Computed values

A Ga atom (bonded to 5 O; 3.39 Å from the defect) at an O vacancy holding one H (charge -1; as H on metal; the missing O was bonded to 1 In and 2 Ga; nearest metals Ga at 1.7 Å, Ga at 2.1 Å, Ga at 2.5 Å, In at 3.2 Å and In at 3.4 Å) in amorphous In-Ga-Zn oxide (In:Ga:Zn = 1:2:1) was studied in LAK on r2SCAN geometries (remark: such values missed their lab check; a learned potential made the glass; metals trap two of the electrons, and in HSE06 such forms are almost never as stable as charge +1; includes a lasting rearrangement of the glass), where its ⁷¹Ga quadrupole coupling constant (C_Q) equals -17.0 MHz.

Within LAK on r2SCAN geometries, an O atom (bonded to 2 In and 1 Ga; to 3 In and 1 Ga without the defect; 2.63 Å from the defect) at an O vacancy (charge +2; the missing O was bonded to 2 In, 1 Ga and 1 Zn; nearest metals Zn at 2.3 Å, Ga at 2.3 Å, In at 2.4 Å, In at 2.4 Å and Zn at 3.7 Å) in amorphous InGaZnO4 generated with a cooling rate of 3 K/ps (remark: such values missed their lab check; a learned potential made the glass) is found to have a ¹⁷O C_Q of 3.31 MHz.

Within PBE0-D3(BJ)/SMD//B3LYP-D4, the reaction Si(OH)3-OH + H2O (Si–O cleavage, aq) (4 further explicit waters, in pure water, associative path) (remark: this method missed its lab check; the change with temperature is unreliable) is found to have a lg(k/s⁻¹) per bond from Eyring theory in pure H2O at 80 °C of -1.1 and a lg(k/s⁻¹) per bond from Eyring theory in pure H2O at 160 °C of -0.5.

Within HSE06, a Ga-on-C substitution in Si2CN4 (Aea2, #41) (remark: not checked against measurements) is found to have a 300 K emission peak width (FWHM) for capture of a CBM electron by the 0 charge state of 0.65 eV.

Within r²SCAN, a Zn atom (bonded to 4 O; 3.30 Å from the defect) at interstitial H (charge +1; as a hydroxyl; nearest metals Zn at 2.4 Å, Zn at 2.5 Å, Zn at 2.6 Å, In at 2.7 Å and Zn at 3.0 Å) in amorphous InZnO_x (In/Zn = 1/2) (remark: such values missed their lab check; a learned potential made the glass; the sign means little, as η is near 1) is found to have a QCC C_Q for Zn-67 of -17.3 MHz and an asymmetry parameter of the nuclear quadrupole interaction of 0.96.

Within r2SCAN + transition-state theory with r2SCAN vibrations, an adatom of silicon on the (11-20)-oriented surface of Fe2P-type Pd2Si terminated by palladium atoms (ideal cut, lowest-energy termination) (remark: this method missed its lab check on pure metals' adatoms; the vibrations may not be converged with the k-points; a lower path may exist; no saddle was resolved above the path's highest minimum; the saddle point is unconfirmed; this ideal face wouldn't be stable in equilibrium; the crystal distorts easily, so it may depend on the cell; may be far off, as the crystal is nearly unstable; an unusually large prefactor, for which the harmonic approximation is untested) is found to have a log10[Dd (cm²/s)] along [001] at T = 300 °C of -7.4, a log10 of the surface-layer thickness–diffusivity product for mass transport (δD, cm^3 s^-1), 100 °C, along [001], at exact stoichiometry of -29.3, a log10 of the surface-layer thickness–diffusivity product for mass transport (δD, cm^3 s^-1), 300 °C, along [001], at exact stoichiometry of -23.6 and a log10 of the surface-layer thickness–diffusivity product for mass transport (δD, cm^3 s^-1), 400 °C, along [001], at exact stoichiometry of -22.1.

Within rev-vdW-DF2 + harmonic transition-state theory, outward N diffusion at the Al-terminated (110) facet of γ-TiAl (indices of the four-atom cell, 1.5 N atoms/nm², from its most stable site up to 2.15 Å deep to that on the surface) (remark: not checked against measurements) is found to have a log10 k (k in s⁻¹) at 200 °C of -7.2, a log10 k (k in s⁻¹) at 300 °C of -3.7 and a log10 k (k in s⁻¹) at 400 °C of -1.2.

Within r2SCAN ΔSCF, an In atom (neighbours O at 2.13, 2.14, 2.15, 2.19, 2.25 and 2.41 Å; nearest metal Ga at 3.15 Å; 2.79 Å from the defect) at interstitial H (charge +1; as a hydroxyl; nearest metals Ga at 2.5 Å, In at 2.6 Å, Zn at 2.7 Å, In at 2.8 Å and Ga at 2.8 Å) in amorphous In-Ga-Zn oxide (In:Ga:Zn = 2:3:1) (remark: not checked against measurements; a learned potential made the glass; without the cell's charged background, about 0.2 eV higher per unit of positive charge) is found to have an EB(In 3d) − ⟨EB(In 3d, defect-free film)⟩ of 0.17 eV.

Within HSE06, a complex of a P-on-Si substitution and a P-on-Si substitution in sinoite (Si2N2O) (in its lowest form at each charge) (remark: not checked against measurements) is found to have a formation energy change ΔE_form of the defect in charge state 0 for a -1.5% hydrostatic change in cell volume of -18 meV, a formation energy change ΔE_form of the defect in charge state 0 for a +1.5% hydrostatic change in cell volume of 24 meV, a formation enthalpy change of the defect in charge state 0 with -2% equibiaxial strain in the (001) plane of 77 meV, a formation enthalpy change of the defect in charge state 0 with +2% equibiaxial strain in the (001) plane of -59 meV, a ΔEf (q = 0) at -1% strain under uniaxial stress along [100] of -52 meV and a ΔEf (q = 0) at +1% strain under uniaxial stress along [100] of 49 meV.

Within LAK on r2SCAN geometries, an In atom (bonded to 5 O at 2.09 to 2.21 Å) in a-In–Ga–Zn–O with cation ratio In:Ga:Zn = 3:1:1 (defect-free, quenched sample 7) (remark: such values missed their lab check, which had only other elements; a learned potential made the glass) is found to have a C_Q(¹¹⁵In) of 272 MHz.

The ligand transfer F* + SiCl2(CH3)2 → Cl* + SiFCl(CH3)2, which hands Cl to a top Al atom (originally bonded to 2 O and 2 F) on fluorinated α-Al2O3(0001), with 10.2 F per nm² (1.37 nm² cell) was studied in r2SCAN+rVV10 (remark: this method missed its lab check on barriers; a more strongly bound state lies off this path; the starting site has a lower form), where its maximum energy climb along the path through desorption, from any state to a later one equals 0.53 eV.

An Al-on-Pb substitution in galena (PbS) (with the pure elements as reservoirs) was studied in rev-vdW-DF2 with HSE06 band edges (remark: not checked against measurements), where its formation energy with the Fermi level at midgap equals -0.53 eV and its q minimizing the formation energy E_f(q) at EF = Eg/2 above the VBM equals 1 e.

the homogeneous gas reaction in which Rh(CH2CHCH2)(CO)2 oxidatively adds HBr to afford RhH(CH2CHCH2)Br(CO)2 was studied in transition-state theory with Eckart tunneling on CCSD(T)//ωB97X-D3(BJ) (remark: the same calculation in ωB97M-V missed its lab check on rates; may be far slower at low pressure; its basis overbinds saddles with such heavy atoms, so the barrier is probably too low), where its log10 of the high-pressure-limit rate constant (cm³ molecule⁻¹ s⁻¹) at 100 °C equals -19.2, its log10 of the high-pressure-limit rate constant (cm³ molecule⁻¹ s⁻¹) at 200 °C equals -18.0, its log10 of the high-pressure-limit rate constant (cm³ molecule⁻¹ s⁻¹) at 300 °C equals -17.2 and its log10 of the high-pressure-limit rate constant (cm³ molecule⁻¹ s⁻¹) at 400 °C equals -16.6.

the formation of Al(CH3)2* and Cl* from Al(CH3)2Cl* on the Al/Sc-terminated Al3Sc(111) slab with CH3 preadsorbed at a surface density of 8.6 nm⁻² (1.16 nm² cell) was studied in harmonic transition-state theory on optB88-vdW//rev-vdW-DF2 (remark: the same calculation in rev-vdW-DF2 missed its lab check on clean surfaces' barriers; may be too fast, as any rise to the separated fragments isn't counted), where its 200 °C forward rate constant, log10(k/s⁻¹) equals -3.7, its 300 °C forward rate constant, log10(k/s⁻¹) equals -1.1, its 400 °C forward rate constant, log10(k/s⁻¹) equals 0.8 and its log10 γ (reaction probability per gas-phase collision with the surface, no blocking by the layer, 300 °C) equals -11.7.

Within LDA, polar orthorhombic (Pca21) Hf0.5Zr0.5O2 with Er on 6.25% of the cation sites and compensating vacancies on 1.56% of the O sites ((111) film at 0% biaxial strain, one quasi-random Hf15Zr15Er2O63 cell, uniform polarization reversal through the tetragonal structure) (remark: the same calculation in r2SCAN+rVV10 missed its lab check; real films switch at far lower fields) is found to have a forward-switching intrinsic Ec, from the steepest gradient of the energy–polarization path of 9.6 MV/cm and an intrinsic switching field from the maximum slope of the energy path, backward of 8.9 MV/cm.

Within DLPNO-CCSD(T)/CBS//B3LYP-D4 plus ωB97M-V/SMD solvation, the aqueous reaction SiF3-NHSiH3 + OH⁻ (Si–N scission, SiN_x cluster model) (4 further explicit waters, etchant at 1 mol/L, associative path) (remark: this method missed its lab check; the change with temperature is unreliable; ωB97M-V's Si-N barriers are far below those from measured etch rates) is found to have a log10 of the Eyring rate constant per bond (s⁻¹) at 80 °C and 1 M etchant of 4.0.

the transition state of the gas-phase protolysis SiCl(CH3)3 + CH3C(O)OH → SiCl(CH3)2(OC(CH3)(O)) + CH4 (singlet path) was studied in ωB97X-D3(BJ), where its forming H–C bond length equals 1.32 Å and its Mayer bond order (MBO) of the H–C bond being formed equals 0.48.

Within HSE06 on r2SCAN geometries, an O atom (bonded to 2 In and 1 Ga; 3.17 Å from the defect) at an O vacancy (charge 0; the missing O was bonded to 2 In, 1 Ga and 1 Zn; nearest metals In at 1.4 Å, Ga at 1.7 Å, In at 2.5 Å, Zn at 2.6 Å and In at 3.5 Å) in a-In–Ga–Zn–O with cation ratio In:Ga:Zn = 10:1:1 (remark: such values missed their lab check; a learned potential made the glass) is found to have a ¹⁷O C_Q of -4.02 MHz.

Within HSE06 on r2SCAN geometries, an O atom (bonded to 1 In and 3 Zn; 3.85 Å from the defect) at interstitial H (charge -1; as a hydroxyl; nearest metals Zn at 2.5 Å, In at 2.8 Å, In at 3.0 Å, In at 3.1 Å and Zn at 3.2 Å) in a-In–Ga–Zn–O with cation ratio In:Ga:Zn = 2:1:2 (remark: such values missed their lab check; a learned potential made the glass; metals trap two of the electrons, and in HSE06 such forms are almost never as stable as charge +1) is found to have a ¹⁷O C_Q of 3.36 MHz.

Within HSE06, a complex of a vacant O site and a N-on-O substitution in monoclinic Ga2O3 (on the O site with 4 Ga neighbours at a mean 2.01 Å and the O site with 3 Ga neighbours at a mean 1.87 Å, net spin 0 μB at charge +3 and 1 μB at charge +2) (remark: the pair isn't bound at some charges) is found to have a (+3/+2) defect level above the top of the valence band of 1.04 eV and a (+3/+2) defect level below the bottom of the conduction band of 3.17 eV.

Within ωB97M-V//r2SCAN+rVV10, the reaction La* + 3 F* + 3 iPrOH(g) → La vacancy + La(OiPr)3(g) + 3 HF(g) at a top La atom (originally bonded to 9 F) on LaF3 (0001) (1.33 nm² cell) (remark: r2SCAN+rVV10 missed its lab check on which materials etch) is found to have an overall reaction energy per atom removed of 8.41 eV.

Y on Zr's site next to a vacancy of O in HfZrO4 (Pc) (on the O site with 1 Hf + 2 Zr neighbours at a mean 2.11 Å, net spin 1 μB at charge -2 and 0 μB at charge -3) was studied in HISS (remark: one charge is never the lowest (negative U); the pair isn't bound at some charges; such values missed their lab check), where its Franck–Condon energy EFC in final charge state -2, from the ground-state geometry of initial charge state -3 equals 1.00 eV, its HR factor, q = -2, starting at the q = -3 geometry equals 40, its energy of the effective phonon mode at charge -2, 1D configuration coordinate for the -2/-3 transition equals 20 meV, its Franck–Condon energy EFC in final charge state -3, from the ground-state geometry of initial charge state -2 equals 0.86 eV, its HR factor, q = -3, starting at the q = -2 geometry equals 31 and its energy of the effective phonon mode at charge -3, 1D configuration coordinate for the -2/-3 transition equals 21 meV.

aqueous Si-O scission with H3PO4 as the etching species (Si(OH)2F-OSi(OH)3 cluster for SiO2) (1 further explicit water, etchant at 1 mol/L, associative path) was studied in r2SCAN-D4/SMD//B3LYP-D4 (remark: this method missed its lab check; in ωB97M-V/SMD it lies below a neighboring minimum, so is no barrier from that side), where its ΔG of TS1 for Si-O bond formation at 25 °C with respect to the separate reactants equals 13.2 kJ mol⁻¹.

Within PBEsol on r2SCAN geometries, V migration by the vacancy mechanism in PtAl2 (Fm-3m) (on Al's site, paired with a vacancy of Al) (remark: the same calculation in r2SCAN missed its lab check) is found to have a diffusion activation energy at constant vacancy concentration of 0.97 eV.

Within ωB97M-V//ωB97X-D3(BJ), the gas-phase reaction MoCl5 + SiF(OSiH3)3 → MoCl4F + SiCl(OSiH3)3 (second reactant: a molecular model of a fluoride; surface modeled: silica) (remark: not checked against measurements) is found to have a ΔG_rxn (100 °C, 1 bar) of 30.8 kJ mol⁻¹, a ΔG_rxn (200 °C, 1 bar) of 30.3 kJ mol⁻¹, a ΔG_rxn (300 °C, 1 bar) of 30.0 kJ mol⁻¹ and a ΔG_rxn (400 °C, 1 bar) of 29.6 kJ mol⁻¹.

Within optB86b-vdW, a WSe2 6-layer with stacking sequence AbA/BcB/CaC/BcB/AbA/BcB (sites lettered from the bottom, anions in capitals) (remark: not checked against measurements) is found to have a lattice parameter fixed to that of the isolated monolayer of 3.297 Å, a potential step (top vacuum minus bottom vacuum) of -50.6 mV and a vertical 2D polarization (up is positive) of -0.448 pC/m.

Within LAK on r2SCAN geometries, an O atom (bonded to 3 Ga; 3.53 Å from the defect) at interstitial H (charge -1; as H on metal; nearest metals Ga at 1.6 Å, Ga at 1.6 Å, Ga at 2.9 Å, Ga at 3.0 Å and Ga at 3.3 Å) in amorphous Ga-Zn oxide (Ga:Zn = 5:1) (remark: such values missed their lab check; a learned potential made the glass; usually not the lowest form at this charge) is found to have a ¹⁷O C_Q of 4.65 MHz.

Within r2SCAN+rVV10 on rev-vdW-DF2 geometries, an ordered monolayer of the carboxylic acid C7H5F9O2 (R-COOH → RCOO* + ½ H2, R = 1H,1H,2H,2H-perfluorohexyl) on pristine Ni(111) (2.4 molecules per nm², 1 per cell) (remark: not checked against measurements) is found to have a monolayer formation energy per molecule from the uncoated substrate and the vapor (negative values favorable) of -1.65 eV and a WF of the uncoated surface of 5.04 eV.

Within r2SCAN+rVV10, the etch step (*N)2Si(OH)2 + H2O(g) + H2O(g) → (*N)Si(OH)3 + *NH + H2O(g) (H2O breaking the Si-N back bond, with a second H2O as the proton's relay; once the site has reacted with 1 H2O) on amorphous Si3N4 with NH2 and NH surface densities of 4.3 and 4.3 nm⁻² (at the Si that starts bonded to O at 1.65, O at 1.66, N at 1.74 and N at 1.74 Å, whose 1.74 Å bond breaks, 1.16 nm² cell) (remark: its edge-sharing tetrahedra may be unusually reactive; one patch of a glass that a learned potential made; one site of one small amorphous model; the surface is metastable, as it has a lower form) is found to have a calculated electronic gap of the thin product slab (surface states included, no gas-phase products present) of 3.69 eV.

Within RPBE on rescaled r2SCAN geometries, the bound vacancy–nitrogen pair in Ta (Im-3m, #229) (vacancies in equilibrium, under 1 bar each of NH3 and H2, if no compound forms) (remark: not checked against measurements; beyond the dilute limit, so only a formal value) is found to have a log10 of the nitrogen solubility (atoms per host atom) at 800 °C of -1.5.

the reactant complex of the gas-phase ligand exchange RhHCl2 + SiH4 → RhH2Cl + SiH3Cl (triplet) was studied in r2SCAN-D4//ωB97X-D3(BJ) (remark: not checked against measurements), where its enthalpy minus the summed enthalpies of the isolated reactants, all at 298 K equals -40.3 kJ mol⁻¹.

Within PBEsol + defect scattering theory, N at a vacancy of Ni near Ni on Al's site in NiAl (Pm-3m, #221) (remark: not checked against measurements) is found to have a residual resistivity increase per at.% of defects, dilute limit of 17.1 μΩ cm per at.%.